When BiOsSe(001) [P21/c, monoclinic] (12.0 Å thick layer) is calculated with hybrid DFT (HSE06), the computed VBM–CBM gap is 0.00 eV. When Al4Mg2Sr3 [C2/m, monoclinic] is calculated with hybrid DFT (HSE06), the computed VBM–CBM gap is 0.00 eV. We ran optPBE-vdW on the (110) surface of Ga2SiSe [I-42d] (10.0 Å film) and found that its computed VBM–CBM gap is 0.83 eV. We ran DFT (PBEsol) on In3PdRh2Y3(10-10) [P-62m, hexagonal] (19.4 Å thick layer) and found that its computed VBM–CBM gap is 0.00 eV.